First-principles data

crystal	case	functional	remark	oxygen-17 quadrupolar coupling C_Q [MHz]
InGaZnO₄ in the amorphous phase	O atom (bonded to 1 In and 2 Ga; 2.75 Å from the defect) at an O vacancy holding one H (charge -1; as H on metal; the missing O was bonded to 1 In, 1 Ga and 1 Zn; nearest metals In at 1.6 Å, Ga at 1.7 Å, Zn at 2.5 Å, Zn at 2.7 Å and Ga at 3.7 Å)	LAK on r2SCAN geometries	such values missed their lab check; a learned potential made the glass; metals trap two of the electrons, and in HSE06 such forms are almost never as stable as charge +1	4.52